Crystal, Space group, Theory, Result
NaSrBO3, P21/c, DFT (r2SCAN), magnitude of the Sr quadrupole coupling constant 29.0 MHz; highest nuclear quadrupole resonance frequency of strontium 4.66 MHz; principal EFG component Vzz at the B site 2.65 ×10²¹ V/m²; EFG asymmetry parameter η at the B site 0.02; magnitude of the B quadrupole coupling constant 2.60 MHz; highest nuclear quadrupole resonance frequency of boron 1.30 MHz
tetragonal intermetallic Lu3Ru2Pd, "P4/mmm, no. 123", DFT (r2SCAN), magnitude of the Pd quadrupole coupling constant 101 MHz; highest nuclear quadrupole resonance frequency of palladium 30.2 MHz
Na2VCl5, C2/m, r2SCAN+U+rVV10, magnitude of the V quadrupole coupling constant 4.11 MHz; highest nuclear quadrupole resonance frequency of vanadium 0.866 MHz
monoclinic ordered Sr3Sb0.5AsP0.5, "P2_1/c, no. 14", r2SCAN+rVV10, magnitude of the As quadrupole coupling constant 30.9 MHz; highest nuclear quadrupole resonance frequency of arsenic 16.7 MHz; principal EFG component Vzz at the P site 2.56 ×10²¹ V/m²; EFG asymmetry parameter η at the P site 0.89
rhombohedral copper zinc silicide Cu3ZnSi, "R-3m, no. 166", DFT (r2SCAN), magnitude of the Zn quadrupole coupling constant 18.0 MHz; highest nuclear quadrupole resonance frequency of zinc 5.41 MHz; principal EFG component Vzz at the Si site -5.57 ×10²¹ V/m²; EFG asymmetry parameter η at the Si site 0.00
monoclinic intermetallic MnPt8Zn2, "C2/m, no. 12", DFT (r2SCAN), magnitude of the Zn quadrupole coupling constant 6.84 MHz; highest nuclear quadrupole resonance frequency of zinc 2.05 MHz
monoclinic intermetallic Ca2Pd2Zn3, "C2/m, no. 12", DFT (r2SCAN), magnitude of the Pd quadrupole coupling constant 169 MHz; highest nuclear quadrupole resonance frequency of palladium 48.0 MHz
hexagonal intermetallic TaCoIr, "P6_3/mmc, no. 194", DFT (r2SCAN), magnitude of the Co quadrupole coupling constant 73.1 MHz; highest nuclear quadrupole resonance frequency of cobalt 15.7 MHz
Sr2BeZrS5, Cmc21, DFT (r2SCAN), magnitude of the Zr quadrupole coupling constant 33.4 MHz; highest nuclear quadrupole resonance frequency of zirconium 9.94 MHz
monoclinic platinum indium bismuth selenide PtIn2Bi2Se2, "C2/m, no. 12", r2SCAN+rVV10, magnitude of the Bi quadrupole coupling constant 374 MHz; highest nuclear quadrupole resonance frequency of bismuth 58.7 MHz; principal EFG component Vzz at the Se site 6.82 ×10²¹ V/m²; EFG asymmetry parameter η at the Se site 0.85
tetragonal intermetallic La2MgAg4Al3, "P-4m2, no. 115", DFT (r2SCAN), magnitude of the Mg quadrupole coupling constant 4.40 MHz; highest nuclear quadrupole resonance frequency of magnesium 1.32 MHz
rhombohedral intermetallic CaLaNi17, "R3m, no. 160", DFT (r2SCAN), magnitude of the La quadrupole coupling constant 21.2 MHz; highest nuclear quadrupole resonance frequency of lanthanum 4.54 MHz
rhombohedral gadolinium iron nitride Gd2Fe17N3, "R-3m, no. 166", DFT (r2SCAN), magnitude of the N quadrupole coupling constant 0.959 MHz; highest nuclear quadrupole resonance frequency of nitrogen 0.735 MHz
orthorhombic intermetallic CoNiPt2, "Pmmm, no. 47", DFT (r2SCAN), magnitude of the Ni quadrupole coupling constant 12.2 MHz; highest nuclear quadrupole resonance frequency of nickel 6.11 MHz
orthorhombic vanadium molybdenum boride VMoB, "Pnma, no. 62", DFT (r2SCAN), magnitude of the Mo quadrupole coupling constant 1.28 MHz; highest nuclear quadrupole resonance frequency of molybdenum 0.353 MHz; principal EFG component Vzz at the B site -0.40 ×10²¹ V/m²; EFG asymmetry parameter η at the B site 0.44; magnitude of the B quadrupole coupling constant 0.393 MHz; highest nuclear quadrupole resonance frequency of boron 0.203 MHz
hexagonal intermetallic Mg3CuAg2In3, "P-62m, no. 189", DFT (r2SCAN), magnitude of the Cu quadrupole coupling constant 10.5 MHz; highest nuclear quadrupole resonance frequency of copper 5.25 MHz; principal EFG component Vzz at the Ag site 6.58 ×10²¹ V/m²; EFG asymmetry parameter η at the Ag site 0.00; principal EFG component Vzz at the In site 6.68 ×10²¹ V/m²; EFG asymmetry parameter η at the In site 0.07